We ran r²SCAN on Ca3Al2N4 (space group Pnna) (at 600 K) and found that its median free path (heat carriers) is 4.1 nm, its median speed (heat carriers) is 3.7 km/s and its median lifetime (heat carriers) is 1.2 ps.

We ran r2SCAN+rVV10 on Ga3AsTeSe2 (space group Cm) (at 600 K) and found that its median free path (heat carriers) is 23 nm, its median speed (heat carriers) is 1.8 km/s and its median lifetime (heat carriers) is 12 ps.

When BaGa2Se4 (space group Cccm, orthorhombic) (at 300 kelvin) is calculated with r2SCAN+rVV10, the median free path (heat carriers) is 27 nm, the median speed (heat carriers) is 1.7 km/s and the median lifetime (heat carriers) is 15 ps.

When SrAl2GeO6 (space group C2/c, monoclinic) (at 600 kelvin) is calculated with r²SCAN, the median free path (heat carriers) is 1.6 nm, the median speed (heat carriers) is 2.6 km/s and the median lifetime (heat carriers) is 0.83 ps.